DFT results

compound & space group & case & method & remark & result \\
\hline
In3S4 & I41/amd & Pb substituting for In (6-fold site), 1 in 12 & PBEsol+D3(BJ) & - & density of states within about 0.4 eV of the Fermi level 0.250 states/eV per atom \\
strontium palladium silicide (SrPd4Si4) & - & thin film exposing the (100) face, about 8 Å thick (on the ordered crystal's own axes), with Cu for the outermost Pd & DFT-PBEsol & - & density of states within about 0.2 eV of the Fermi level 0.324 states/eV per atom \\
trigonal Pt3SeS3Te2 & #156 & neutral interstitial Li atom (Li(i)), 36-atom cell & HSE06+D3(BJ) & - & density of states within about 0.4 eV of the Fermi level 0.252 states/eV per atom \\
orthorhombic chromium palladium arsenide (CrPdAs) & #62 & (010)-oriented surface, 5.7 Å film & DFT-PBEsol & - & surface energy 1.42 J/m² \\
orthorhombic CuPS & #62 & (010)-oriented surface, 8.8 Å film & r2SCAN+rVV10 & - & density of states within about 0.2 eV of the Fermi level 0.351 states/eV per atom \\
orthorhombic rubidium niobium sulfide (RbNbS3) & #36 & (010)-oriented surface, 6.1 Å film & hybrid DFT (HSE06) & - & ionization potential 5.19 eV \\
tetragonal lanthanum bismuth nitride (La7Bi3N2) & #139 & Fe substituting for Bi (Fe(Bi)) (9-fold site), 1 in 6 & DFT (r2SCAN) & - & substitution energy 4.10 eV \\
orthorhombic ordered Sn0.25Ge0.75 & #63 & (001)-oriented surface, 8.3 Å film, hydrogen-capped & hybrid DFT (HSE06) & doubtful: it includes the strain energy of another functional's geometry & surface energy relative to the bulk and H2 molecules 0.310 J/m² \\
LaGe2TaO8 & I-4 & Ba substituting for La, 1 in 4 & r2SCAN+D3(BJ) & - & net spin moment of the cell 1 μB; largest spin moment on one atom 0.211 μB \\
orthorhombic intermetallic Ti2Rh & #63 & (001)-oriented surface, 8.7 Å film & DFT-PBEsol & - & work function 4.39 eV \\
trigonal AlSiO3 & #162 & (10-10)-oriented surface, 4.1 Å film & vdW-DF3-opt2 & doubtful: it includes the strain energy of another functional's geometry & surface energy 1.58 J/m² \\
cubic intermetallic Hf6PtSn & #200 & Au substituting for Pt (Au(Pt)), 1 in 4 & optB88-vdW & doubtful: it includes the strain energy of another functional's geometry & substitution energy 0.88 eV \\